First-principles data

Calculations on CaIrPb2 (Cmcm) (-2% biaxial strain parallel to (001)) with SG4 yield a D(E) averaged from about 0.2 eV below to about 0.2 eV above E_F of 0.511 states/eV per atom.
With r2SCAN meta-GGA, we obtain for Os8Al (I4/mmm) a D(E) averaged from about 0.2 eV below to about 0.2 eV above E_F of 1.075 states/eV per atom.